Calculated properties

Task: estimate the r2SCAN+rVV10 result for orthorhombic Ni2Te (Cmcm) (biaxial ε∥ = +1%, (010) plane) (remark: without LO-TO splitting).
Answer: highest zone-center phonon frequency 276 cm⁻¹

Task: estimate the PET-OMAD-S (machine-learned potential) result for cubic ScCuZnAl (F-43m) (remark: without LO-TO splitting).
Answer: highest zone-center phonon frequency 266 cm⁻¹

Q: What does SevenNet-0 (machine-learned potential) give for tetragonal Ga6P2As3Sb (P-4m2) (remark: without LO-TO splitting)?
A: The highest zone-center phonon frequency is 324 cm⁻¹.

Q: What does r²SCAN give for cubic Cs2NaCdF6 (Fm-3m) (biaxial ε∥ = +2.4%, (001) plane) (remark: without LO-TO splitting)?
A: The highest zone-center phonon frequency is 413 cm⁻¹.

Q: What does PET-OMat-S (machine-learned potential) give for rhombohedral Al5As2Sb3 (R3m) (remark: without LO-TO splitting)?
A: The highest zone-center phonon frequency is 356 cm⁻¹.

Q: What does LDA give for rhombohedral GePTe3 (R-3) (biaxial ε∥ = -1.5%, (0001) plane) (remark: without LO-TO splitting)?
A: The highest zone-center phonon frequency is 296 cm⁻¹.

Task: estimate the SevenNet-l3i5 (machine-learned potential) result for HgPb2Sn2Te5 (Imm2) (remark: without LO-TO splitting).
Answer: highest zone-center phonon frequency 115 cm⁻¹

Task: estimate the PBEsol result for cubic PtMn (Pm-3m) (remark: not the ground state; without LO-TO splitting).
Answer: highest zone-center phonon frequency 206 cm⁻¹

Task: estimate the EAM (force field) result for orthorhombic Pd4Au (Immm) (biaxial ε∥ = +1.5%, (010) plane) (remark: without LO-TO splitting).
Answer: highest zone-center phonon frequency 193 cm⁻¹

Q: What does PBEsol+U give for trigonal BaSnV2O8 (P-3m1) (remark: without LO-TO splitting)?
A: The highest zone-center phonon frequency is 962 cm⁻¹.

Q: What does LDA give for γ-titanium monoaluminide (under uniaxial strain of -3% in the [001] direction) (remark: without LO-TO splitting)?
A: The highest zone-center phonon frequency is 329 cm⁻¹.

Task: estimate the r²SCAN result for cubic AlIn3P4 (P-43m) (under uniaxial strain of -2% in the [111] direction) (remark: without LO-TO splitting).
Answer: highest zone-center phonon frequency 409 cm⁻¹